- m-ZrO2, C on the O site (CO), charge +1, spin 1/2, on the O site with 3 Zr at a mean 2.09 Å, about C1 symmetry, nucleus: Zr with 6 O at 2.05 to 2.30 Å and 1 C at 2.50 Å, 2.5 Å from the atom with the most spin: HSE06 (remark: this charge is never the stable one) net f spin on the atom (in its PAW sphere) 0.001 electrons